DFT results

crystal	symmetry	method	energy of mixing from Zr4Au4AlGa3 and Zr4Cu4AlGa3 in the P-43m structure [meV/atom]
Zr<sub>4</sub>CuAu<sub>3</sub>AlGa<sub>3</sub>	R3m, #160	r2SCAN+SOC	9.705